First-principles data

Crystal, Symmetry, Case, experimental value, Theory, Remark, Result
FeCoSn₂Si₂, C2, -, -, hybrid DFT (HSE06), -, E_f 0.4 eV atom⁻¹
CaSn2Sb, P4/mmm, -1.5% biaxial strain in the (001) plane, -, PET-OMat-S (machine-learned potential), -, volume 27 Å³ per atom
Sr₂PbSnO₆, P2₁/c, pressure: 4 GPa, -, rev-vdW-DF2, -, calculated E_gap 1.5 eV
LiZrRhPb, F4̄3m, cell parameters taken from LiZrRhSn, -, DFT-PBEsol, -, "calculated direct gap E_g,dir 1.854 eV"
B-type Gd₂O₃, -, -, -, DFT (r2SCAN), -, net magnetic moment μ 2.8 μB/atom
trigonal BaSi₂, P3̄m1, -, -, DFT (LDA), -, density of states within about 0.4 eV of the Fermi energy 0.352 states/eV per atom
ScInAl2N4, C2/m, -1% biaxial strain in the (001) plane, -, TPSSh, -, "calculated direct gap E_g,dir 2.936 eV"
Ba3SnS4, Pmm2, at 4 GPa, -, AM05, -, "calculated direct gap E_g,dir 1.249 eV"
HfZrTi2Nb2N6, Amm2, -, -, LAK, -, density of states within about 0.4 eV of the Fermi energy 0.396 states/eV per atom
Ta2Al3Sn, Fmmm, -, -, optB88-vdW, -, volume 22 Å³ per atom
SrNiSi₂, R3̄m, -, -, DFT (r2SCAN), -, lowest zone-centre optic mode frequency (negative when imaginary) 126.2 1/cm; ρ_ph(300 K) in the ab plane 12.65 uOhm cm; phonon-limited resistivity along the c axis at 300 K 29.68 uOhm cm; electron-phonon coupling strength λ 0.277; electron mean free path (EMFP) at 300 K 11.58 nm
InAl₂NP₂, Imm2, -, -, PET-OMat-S (machine-learned potential), -, Hill-averaged shear modulus G_H 49.20 GPa; Young's modulus (Voigt–Reuss–Hill average) 125.1 GPa; Poisson's ratio (Voigt–Reuss–Hill average) 0.272; estimated Vickers hardness (empirical correlation) 7.429 GPa; longitudinal sound velocity v_l (polycrystalline) 6.575 km s⁻¹; transverse acoustic velocity v_T in polycrystalline form 3.683 km s⁻¹
YTiWIr2, I-4m2, -, -, DFT (LDA), -, calculated E_gap 0.0 eV
WTa₂Mo₆, P3̄1m, -, -, DFT-PBEsol, without LO-TO splitting, ω_max(Γ) 241 1/cm
LaRu2P2, I4/mmm, -, -, DFT (r2SCAN), doubtful, E_f -1.2 eV atom⁻¹
Cu2AuIn, P4/mmm, -, -, LAK, -, E_f 0.0 eV atom⁻¹
B19 MoRh, Pmma, -, -, PBEsol+SOC, -, E_f -0.2 eV atom⁻¹
La₂PtCuP₂, P6̄m2, -, -, DFT (r2SCAN), -, "density of states within about 0.2 eV of the Fermi energy 0.697 states/eV per atom; directionally averaged bare plasma frequency 2.486 eV; ab-plane unscreened plasma frequency 2.839 eV; intraband plasma frequency ω_p (E ∥ c) 1.557 eV; product of resistivity and electron mean free path, averaged over directions 22.85 10⁻¹⁶ Ω m²; bulk resistivity × MFP, basal plane 19.55 10⁻¹⁶ Ω m²"
Ti₃Os, Immm, -, -, optB88-vdW, -, volume 16 Å³ per atom
MgHg3STe3, Amm2, -, -, hybrid DFT (HSE06), -, "calculated direct gap E_g,dir 0.348 eV"
AgGaGeSe₄, I4̄, -, "AgGaGeSe4 (tetragonal, I-42d): density = 5.389 g/cm³ (calculated from X-ray cell)", DFT (r2SCAN), -, cell parameter a 5.833 angstrom; unit-cell parameter c 10.49 angstrom; volumetric mass density 5.267 g/cm³; mean nearest-neighbour (NN) spacing 2.426 angstrom; shortest Ag nearest-neighbour distance 2.650 angstrom; longest Ag bond length in the first coordination shell 2.650 angstrom
Ti4CoAg, P4/mmm, -, -, rMS-RPBEl, -, volume 16 Å³ per atom
Cs₂SeF₂Cl₄, I4/mmm, uniaxial strain ε = +2.25% along [110], -, PET-MAD-S 1.6 (machine-learned potential), without LO-TO splitting, ω_max(Γ) 435 1/cm
In₂BP₃, I4̄m2, "(001) biaxial strain, ε = -3.6%", -, DFT-PBEsol, -, cell parameter a 3.611 angstrom; unit-cell parameter c 17.65 angstrom; volumetric mass density 4.811 g/cm³; mean nearest-neighbour (NN) spacing 2.269 angstrom; shortest B nearest-neighbour distance 2.082 angstrom; longest B bond length in the first coordination shell 2.082 angstrom